Simulation summary

Li3MgAl4 [P-4m2] by DFT-LDA -> electronic density of states near the Fermi level (within about 0.4 eV) 0.342 states/eV per atom
Ti2Ni2Al [P4/mbm], Ag substituting for Ni, 1 in 12 by r²SCAN -> electronic density of states near the Fermi level (within about 0.4 eV) 0.640 states/eV per atom
CsCl-type RuSi, Nb_Si, sublattice concentration 1/16 by MS-B86bl -> electronic density of states near the Fermi level (within about 0.4 eV) 0.185 states/eV per atom
Hf2PdSi2 [C2/m, monoclinic], Ge_Si (next to 5 Hf, 3 Pd and 1 Si), sublattice concentration 1/12 by HSE -> electronic density of states near the Fermi level (within about 0.4 eV) 0.309 states/eV per atom
LaPd4Se2 [P4_2/mnm, tetragonal] by HISS -> electronic density of states near the Fermi level (within about 0.4 eV) 0.340 states/eV per atom
full-Heusler ScPd2Pb by LAK -> electronic density of states near the Fermi level (within about 0.4 eV) 0.451 states/eV per atom
MgIn9Ga2 [P4/mmm, tetragonal], Tl_Ga, sublattice concentration 1/4 by SOGGA -> electronic density of states near the Fermi level (within about 0.4 eV) 0.430 states/eV per atom
Mg4Zr5 [I4/mmm, tetragonal], neutral V_Zr (next to 6 Mg and 6 Zr), cell size N_atoms = 27 by r²SCAN+rVV10+SOC (remark: doubtful: the average over energy may be far from the value at the Fermi level itself, and can even change the other way) -> electronic density of states near the Fermi level (within about 0.4 eV) 0.960 states/eV per atom